| Formula | Case | Method | Remark | Result |
|---|---|---|---|---|
| SiO₂ on Si₀.₇₅Ge₀.₂₅(001) coherently strained to Si | Si dangling bond (backed by two Si and one Ge, a centre of the Pb family) with added Br near the interface, in the Si₀.₇₅Ge₀.₂₅, 0.9 Å away from interface 1 | HISS | one site in one model; the site was built around H, so may be tight; a lower structure may be missing; not checked against measurements | energy required to remove the Br atom to a free neutral atom at fixed defect charge 0 3.20 eV; binding energy relative to an isolated Br atom (positive if bound) with the Fermi level at the valence band maximum of Si₀.₇₅Ge₀.₂₅ 3.20 eV; E_bind(Br) (isolated-atom reference, exothermic positive, EF at midgap of Si₀.₇₅Ge₀.₂₅) 3.20 eV; binding energy relative to an isolated Br atom with the Fermi level at the conduction band minimum of Si₀.₇₅Ge₀.₂₅ (positive = bound) 2.92 eV |
| a Si dangling bond (backed by three N) with added Br near the interface of SiO2 on Si3N4 | 6.8 Å into the amorphous Si3N4 from interface 1 | HSE06 hybrid DFT | one site in one model; the site was built around H, so may be tight; a lower structure may be missing; not checked against measurements | energy required to remove the Br atom to a free neutral atom at fixed defect charge +1 -0.65 eV; energy released on binding a free Br atom, with the Fermi level at mid-gap of amorphous Si₃N₄ 1.16 eV; E_bind of Br (isolated-atom reference, positive = stable against loss of the atom), EF at the amorphous Si₃N₄ CBM 1.42 eV |